| Formula | Symmetry | Theory | Result |
|---|---|---|---|
| hexagonal KBeAs | P6$_3$/mmc | DFT-PBE | volume per atom 23.1 Å³ per atom |
| Cs2PbZnF6 | Fm-3m | PBE0 | theoretical minimum direct energy gap 7.23 eV; crystallographic density D$_x$ 5.85 g/cc; formation energy with respect to competing phases 5 meV per atom |
| LuScNi2 | Fm-3m | DFT-r2SCAN | crystallographic density D$_x$ 8.45 g/cc; formation energy with respect to competing phases 29 meV per atom; cohesive energy per atom 4.85 eV atom⁻¹; total density of states (TDOS) at E$_F$ 0.63 per eV per atom |
| Ni2Mn3F10 | C2/m | r2SCAN+U | formation enthalpy -2.67 eV atom⁻¹ |